Computed values

At the r²SCAN level, an orthorhombic Zr$_6$Sb$_2$N(011) slab (space group Amm2) (remark: perhaps lowered by a distortion) shows a surface energy σ of 1.26 J m-2.
At the r²SCAN level, a trigonal BaPtTeO$_6$(11$\bar{2}$2) slab (space group P312) shows a surface energy σ of 1.10 J m-2.
According to RPBE, a monoclinic In$_5$Sn$_2$Bi$_5$(100) slab (space group C2/m) has a surface energy σ of 0.19 J m-2.
According to r²SCAN, a tetragonal YGa$_{15}$Al$_{16}$As$_{32}$(211) slab (space group I$\bar{4}$2m) has a surface energy σ of 0.93 J m-2.
According to r²SCAN+rVV10, the (101) surface of Sn4SI6 (space group C2/m) (remark: perhaps lowered by a distortion) has a surface energy σ of 0.19 J m-2.
At the r²SCAN level, an orthorhombic Ni$_2$Pd(051) slab (space group Immm) shows a surface energy σ of 1.89 J m-2.
At the r²SCAN level, an orthorhombic K$_2$AgNbS$_4$(013) slab (space group Fddd) shows a surface energy σ of 0.20 J m-2.
At the r²SCAN level, a hexagonal CaCu$_3$Al$_2$(11$\bar{2}$0) slab (space group P6/mmm) shows a surface energy σ of 1.29 J m-2.
At the r²SCAN+rVV10 level, the (301) surface of BaSrSb3 (space group Pnna) (remark: perhaps lowered by a distortion) shows a surface energy σ of 0.56 J m-2.
At the r²SCAN level, a tetragonal Fe$_2$BeSi(310) slab (space group I4/mmm) shows a surface energy σ of 2.31 J m-2.
According to r²SCAN, a monoclinic lutetium digermanate(132) slab (space group C2/m) has a surface energy σ of 1.24 J m-2.
According to r²SCAN, a triclinic Ag$_{16}$Cu$_8$PtO$_4$(PO$_4$)$_7$(100) slab (space group P1) (remark: perhaps lowered by a distortion) has a surface energy σ of 0.44 J m-2.